Compound	Space group	System	Method	Remark	Result
Cd5La	P6/mmm	-	r²SCAN	-	volume 24.2 Å³/atom
Mg2ZrN2	P-3m1	-3% uniaxial strain along [0001], other dimensions held	LDA	-	density of states within about 0.2 eV of the Fermi level 0.243 states/eV per atom
Mo4GaC2As	P-6m2	-	HSE06	doubtful: it includes the strain energy of another functional's geometry	energy of formation -0.10 eV/atom
CuLiAuPSe4	I-4	under uniaxial strain of +0.5% in the [001] direction	SCAN0	-	theoretical band gap 2.33 eV
As2Ga2AlSb5	R3m	-	PET-OMAD-S (machine-learned potential)	without LO-TO splitting	top optical phonon 323 cm-1
SrCF	C2/m	-	SOGGA11	-	volume 20.6 Å³/atom
Ag2TeCl6	R-3	-	TM	-	theoretical smallest direct gap 2.578 eV
ZnPtRhV	I-4m2	-	HSE06	-	density of states within about 0.4 eV of the Fermi level 0.302 states/eV per atom; spin polarisation near the Fermi level 13.65 %; largest spin moment on one atom 1.494 μB